DFT results

Q: What does r²SCAN give for BaAg2O4(1 0 1) (I41/a)?
A: The specific surface energy is 0.98 J m⁻².

Q: What does r²SCAN+rVV10 give for Ac2MgZrTe6(1 0 0) (P21/c)?
A: The specific surface energy is 0.60 J m⁻².

Q: What does r²SCAN give for a (1 1 1)-oriented surface of calcium chloride (CaCl2) (Pa-3)?
A: The specific surface energy is 0.29 J m⁻².

Q: What does r²SCAN give for the (320) surface of ZnBeTe2 (Pna21)?
A: The specific surface energy is 0.32 J m⁻².

Task: estimate the r²SCAN result for NbFe2(3 3 1) (Fd-3m).
Answer: specific surface energy 2.77 J m⁻²

Q: What does r²SCAN give for the (011) surface of MnHf2O5 (Cmcm)?
A: The specific surface energy is 1.19 J m⁻².

Q: What does r²SCAN give for the (10-11) surface of Mo3N2 (R-3m)?
A: The specific surface energy is 2.65 J m⁻².

Task: estimate the PBEsol result for TaNi2Be(11-21) (P63/mmc) (without spin polarization).
Answer: specific surface energy 2.88 J m⁻²

Task: estimate the r²SCAN+rVV10 result for the (11-23) surface of Li2Ca6NiCu3As6 (P-62m) (no spin).
Answer: specific surface energy 1.15 J m⁻²

Q: What does r²SCAN give for a (1 0 -1)-oriented surface of sodium molybdate (Na2MoO4) (P-1)?
A: The specific surface energy is 0.36 J m⁻².

Q: What does r²SCAN give for CoGaAl(1 1 1) (Pnma) (without spin polarization)?
A: The specific surface energy is 1.66 J m⁻².

Q: What does r²SCAN give for RhTa7Nb7ReO40(1 0 0) (P1) (remark: may be polar)?
A: The specific surface energy is 0.81 J m⁻².

Q: What does r²SCAN give for YPb2Ge(0 1 0) (Cmcm)?
A: The specific surface energy is 0.22 J m⁻².

Q: What does r²SCAN give for KAgZnSiO4(1 0 -1) (Pc) (remark: may be polar)?
A: The specific surface energy is 0.76 J m⁻².

Task: estimate the r²SCAN result for the (112) surface of Nb3Co3CuInSn2 (Imm2) (no spin) (remark: may be polar).
Answer: specific surface energy 2.14 J m⁻²

Q: What does r²SCAN give for the (001) surface of BaW24Al6B24 (P-42m)?
A: The specific surface energy is 0.73 J m⁻².

Task: estimate the r²SCAN result for Mn4SiB4(0 0 1) (Immm).
Answer: specific surface energy 1.30 J m⁻²

Task: estimate the r²SCAN result for Y5TaWO12(1 0 -1) (C2).
Answer: specific surface energy 1.44 J m⁻²

Task: estimate the r²SCAN result for Pd9Pt2Ge2Te4(1 0 0) (Fmm2).
Answer: specific surface energy 0.13 J m⁻²

Task: estimate the r²SCAN result for ZrCu2As2(01-13) (P-3m1).
Answer: specific surface energy 0.66 J m⁻²

Task: estimate the r²SCAN result for Ga13Al14Ge2As27(02-21) (R3) (remark: may be polar).
Answer: specific surface energy 1.05 J m⁻²

Task: estimate the r²SCAN+rVV10 result for Bi3B4Br5(1 -1 0) (P1) (remark: perhaps lowered by a distortion).
Answer: specific surface energy 0.19 J m⁻²

Task: estimate the r²SCAN result for AgTiO2F(0 0 1) (Ima2).
Answer: specific surface energy 0.80 J m⁻²

Task: estimate the r²SCAN result for Ba8Hf3Ta4O24(1 1 0) (Cmmm).
Answer: specific surface energy 1.28 J m⁻²

Task: estimate the r²SCAN result for GdCuHg10Se4S8(1 1 0) (P1).
Answer: specific surface energy 0.29 J m⁻²

Task: estimate the r²SCAN result for Sr16Bi7PdSc7HfO48(0 1 0) (P-1) (remark: may be polar).
Answer: specific surface energy 1.31 J m⁻²

Task: estimate the r²SCAN result for CaPd4Al(2 2 1) (Cmmm).
Answer: specific surface energy 1.36 J m⁻²

Q: What does r²SCAN give for LuTa2B6(01-12) (R-3m)?
A: The specific surface energy is 2.39 J m⁻².

Task: estimate the r²SCAN result for the (10-1) surface of CrTi2N3 (C2/m).
Answer: specific surface energy 1.38 J m⁻²

Q: What does r²SCAN give for the (11-2) surface of La2AlIrO6 (P21/c)?
A: The specific surface energy is 1.54 J m⁻².

Q: What does r²SCAN+D4 give for MoSiN3H(0001) (R3m) (remark: may be polar)?
A: The specific surface energy is 0.42 J m⁻².

Task: estimate the r²SCAN+rVV10 result for CsRbC2O4(0 1 0) (P21/c).
Answer: specific surface energy 0.28 J m⁻²